Calculated properties

Ge2V2Te5 in P-3m1 by LDA => net magnetization 0.45 Bohr magnetons per atom
MnPtPdNi in Pmmm, +1.8% shear strain between [001] and [100] by PW91 => net magnetization 1.25 Bohr magnetons per atom
MnP-type iron monoarsenide, +1.6% (001) biaxial strain by LDA => net magnetization 0.00 Bohr magnetons per atom
Fe3Co4Ni2Ga3 in P-3m1 by PBE => net magnetization 1.18 Bohr magnetons per atom
YMn6Sn6 in P6/mmm, +2.4% uniaxial strain along [0001] by WC => net magnetization 1.03 Bohr magnetons per atom
ordered MnS0.5Te0.5 in P3m1 by PBE => net magnetization 0.00 Bohr magnetons per atom
La3FeAl2O9 in P4/mmm, at 8 GPa by LDA (remark: doubtful: the k-mesh, or the interpolation on it, may be too coarse) => net magnetization 0.17 Bohr magnetons per atom
ordered LiFeP0.5As0.5 in P4mm, ferromagnetic (110) planes stacked antiferromagnetically by PBE => net magnetization 0.00 Bohr magnetons per atom